Simulation summary

crystal, system, functional, remark, ⁶⁹Ga Fermi-contact hyperfine constant [MHz], principal ⁶⁹Ga hyperfine coupling constant of smallest magnitude [MHz], ⁶⁹Ga hyperfine principal value (intermediate in magnitude) [MHz], gallium-69 principal hyperfine parameter A of largest magnitude [MHz]
amorphous gallium zinc oxide with an atomic Ga:Zn ratio of 2:1, "Ga atom (neighbours O at 1.80, 1.80 and 1.92 Å; nearest metal Ga at 2.80 Å; 1.65 Å from the defect) with the most spin in its sphere at an O vacancy with one H 3.6 Å away (charge 0; as H on metal; the missing O was bonded to 2 Ga and 1 Zn; the metals nearest to the vacant site are Ga at 1.6 Å, Ga at 1.8 Å, Zn at 2.1 Å, Ga at 3.2 Å and Ga at 3.3 Å)", LAK on r²SCAN geometries, not checked against measurements; a learned potential made the glass; the isotropic part lacks core polarization; this form is never the stable one in HSE06, 1044, 974, 976, 1181
Ga2O3 with an amorphous structure, "Ga atom (neighbours O at 1.81, 1.84, 1.84 and 1.88 Å; nearest metal Ga at 3.10 Å; 4.6 Å from the defect) at an O vacancy holding one H (charge 0; as H on metal; the missing O was bonded to 3 Ga; nearest metals Ga at 1.7 Å, Ga at 2.5 Å, Ga at 2.7 Å, Ga at 3.2 Å and Ga at 3.7 Å)", HSE06 on r²SCAN geometries, not checked against measurements; a learned potential made the glass; this method's Ga and In couplings were 30 to 70% too small in two measured radicals; the isotropic part lacks core polarization; this form is never the stable one in HSE06, 60.6, 57.8, 58.5, 65.4
amorphous indium gallium oxide with an atomic In:Ga ratio of 1:5, "Ga atom (neighbours O at 1.78, 1.79 and 1.87 Å; nearest metal Ga at 2.73 Å; 1.78 Å from the defect) at an O vacancy with one H 3.9 Å away (charge 0; as H on metal; the missing O was bonded to 1 In and 2 Ga; the metals nearest to the vacant site are Ga at 1.8 Å, In at 1.8 Å, Ga at 2.3 Å, In at 3.3 Å and Ga at 3.5 Å)", r2SCAN, not checked against measurements; a learned potential made the glass; this method's Ga and In couplings were 30 to 70% too small in two measured radicals; the isotropic part lacks core polarization; this form is never the stable one in HSE06, 440, 397, 405, 517
amorphous In-Ga-Zn oxide (In:Ga:Zn = 1:4:1), "Ga atom (neighbours O at 1.87, 1.90 and 1.90 Å; nearest metal Ga at 3.03 Å; 1.72 Å from the defect) with the most spin in its sphere at an O vacancy with one H 2.3 Å away (charge 0; as H on metal; the missing O was bonded to 1 In and 2 Ga; the metals nearest to the vacant site are Ga at 1.7 Å, Ga at 2.0 Å, In at 2.2 Å, Zn at 3.1 Å and Ga at 3.2 Å)", LAK on r²SCAN geometries, not checked against measurements; a learned potential made the glass; the isotropic part lacks core polarization; this form is never the stable one in HSE06, 3128, 3048, 3049, 3286
amorphous indium gallium oxide with an atomic In:Ga ratio of 1:2, "Ga atom (neighbours O at 1.85, 1.85, 1.87 and 1.90 Å; nearest metal In at 2.97 Å; 3.08 Å from the defect) at an O vacancy holding one H (charge 0; as H on metal; the missing O was bonded to 3 Ga; nearest metals Ga at 1.6 Å, Ga at 2.2 Å, Ga at 2.6 Å, Ga at 2.8 Å and Ga at 3.1 Å)", LAK on r²SCAN geometries, not checked against measurements; a learned potential made the glass; the isotropic part lacks core polarization; this form is never the stable one in HSE06, 16.7, 15.4, 15.7, 19.0
amorphous Ga-Zn oxide (Ga:Zn = 5:1), "Ga atom (neighbours O at 1.87, 1.89 and 1.92 Å; H at 1.81 Å; nearest metal Ga at 2.62 Å; 1.58 Å from the defect) at an O vacancy holding one H (charge 0; as H on metal; the missing O was bonded to 2 Ga and 1 Zn; nearest metals Ga at 1.6 Å, Ga at 1.9 Å, Zn at 2.3 Å, Ga at 3.0 Å and Ga at 3.3 Å)", r2SCAN, not checked against measurements; a learned potential made the glass; this method's Ga and In couplings were 30 to 70% too small in two measured radicals; the isotropic part lacks core polarization; this form is never the stable one in HSE06, 557, 516, 525, 630
amorphous indium gallium oxide with an atomic In:Ga ratio of 3:1, "Ga atom (neighbours O at 1.82, 1.82 and 1.95 Å; nearest metal In at 3.05 Å; 1.74 Å from the defect) with the most spin in its sphere at an O vacancy (charge +1; the missing O was bonded to 2 In and 1 Ga; nearest metals Ga at 1.7 Å, In at 2.3 Å, In at 2.4 Å, In at 3.1 Å and Ga at 3.5 Å)", r2SCAN, not checked against measurements; a learned potential made the glass; this method's Ga and In couplings were 30 to 70% too small in two measured radicals; the isotropic part lacks core polarization; this form is never the stable one in HSE06, 1716, 1647, 1650, 1852